mBJ predicts that CaTiPb2O6 [F-43m, cubic] has a threshold energy for strong absorption (10 per micrometer) of 3.714 eV, a R(589 nm) of 16.55 %, an index of refraction n for 589 nm light of 2.372, an extinction coefficient κ (λ = 589 nm) of 0.000, an index of refraction n for 193 nm light of 2.303 and an extinction coefficient κ (λ = 193 nm) of 1.769.
HSE06 hybrid DFT predicts that GaAl2B2As5 [R3m, rhombohedral] has a threshold energy for strong absorption (10 per micrometer) of 2.977 eV, a R(589 nm) of 28.91 %, an index of refraction n for 589 nm light of 3.324, an extinction coefficient κ (λ = 589 nm) of 0.084, an index of refraction n for 193 nm light of 2.006 and an extinction coefficient κ (λ = 193 nm) of 3.208.
SOGGA11 predicts that As2S3 [P21/m, monoclinic] (cell parameters taken from Sb2S3) (remark: doubtful) has a threshold energy for strong absorption (10 per micrometer) of 1.049 eV.
LC-ωPBE predicts that thortveitite-type Sc2Si2O7 (pressure: 10 GPa) has a threshold energy for strong absorption (10 per micrometer) of 13.08 eV, a R(589 nm) of 4.743 %, an index of refraction n for 589 nm light of 1.557, an extinction coefficient κ (λ = 589 nm) of 0.000, an index of refraction n for 193 nm light of 1.611 and an extinction coefficient κ (λ = 193 nm) of 0.000. In experiments on Sc2Si2O7 (thortveitite, C2/m) at ambient pressure, the refractive index is 1.793 (single crystal, at 589 nm, middle principal value).
GW (G₀W₀@r2SCAN) gives Hf2TeOH2Br2 [Pm, monoclinic] a threshold energy for strong absorption (10 per micrometer) of 3.113 eV, a R(589 nm) of 20.26 %, an index of refraction n for 589 nm light of 2.637, an extinction coefficient κ (λ = 589 nm) of 0.000, an index of refraction n for 193 nm light of 2.599 and an extinction coefficient κ (λ = 193 nm) of 1.660.
HSE06 hybrid DFT gives Sr5Ge3O8 [I4mm, tetragonal] a threshold energy for strong absorption (10 per micrometer) of 2.965 eV, a R(589 nm) of 17.57 %, an index of refraction n for 589 nm light of 2.444, an extinction coefficient κ (λ = 589 nm) of 0.000, an index of refraction n for 193 nm light of 2.037 and an extinction coefficient κ (λ = 193 nm) of 0.928.
SCAN gives Tl4CdHgSi2Te8 [P-42m] a threshold energy for strong absorption (10 per micrometer) of 1.629 eV, a R(589 nm) of 38.59 %, an index of refraction n for 589 nm light of 4.066, an index of refraction n for 193 nm light of 1.237 and an extinction coefficient κ (λ = 193 nm) of 2.197.
HSE06 hybrid DFT predicts that Pb3Te2Br2 [C2/m, monoclinic] (+1.5% (001) biaxial strain) has a threshold energy for strong absorption (10 per micrometer) of 2.179 eV, a R(589 nm) of 37.23 %, an index of refraction n for 589 nm light of 4.106, an extinction coefficient κ (λ = 589 nm) of 0.300, an index of refraction n for 193 nm light of 0.856 and an extinction coefficient κ (λ = 193 nm) of 1.287.
HSE06 hybrid DFT gives GeAsS3 [C2/m, monoclinic] a threshold energy for strong absorption (10 per micrometer) of 2.754 eV, a R(589 nm) of 29.31 %, an index of refraction n for 589 nm light of 3.361, an index of refraction n for 193 nm light of 1.842 and an extinction coefficient κ (λ = 193 nm) of 2.053. As measured, GeAsS3 (amorphous) has a refractive index of 2.3 (film, at 632.8 nm, after halogen lamp exposure).
TM predicts that ZnSeO4 [I41/a, tetragonal] has a threshold energy for strong absorption (10 per micrometer) of 4.012 eV, a R(589 nm) of 12.66 %, an index of refraction n for 589 nm light of 2.105, an extinction coefficient κ (λ = 589 nm) of 0.000, an index of refraction n for 193 nm light of 2.148 and an extinction coefficient κ (λ = 193 nm) of 0.543.
Hartree-Fock gives Li2CuSbS4 [Pc, monoclinic] ((001)-plane biaxial strain: +2%, cell clamped out of plane) a threshold energy for strong absorption (10 per micrometer) of 9.064 eV, a R(589 nm) of 8.330 %, an index of refraction n for 589 nm light of 1.811, an extinction coefficient κ (λ = 589 nm) of 0.000, an index of refraction n for 193 nm light of 1.988 and an extinction coefficient κ (λ = 193 nm) of 0.000.
DD-r2SCANH gives Ca2AlTaO6 [Fm-3m, cubic] a threshold energy for strong absorption (10 per micrometer) of 6.896 eV, a R(589 nm) of 10.03 %, an index of refraction n for 589 nm light of 1.927, an extinction coefficient κ (λ = 589 nm) of 0.000, an index of refraction n for 193 nm light of 2.459 and an extinction coefficient κ (λ = 193 nm) of 0.022.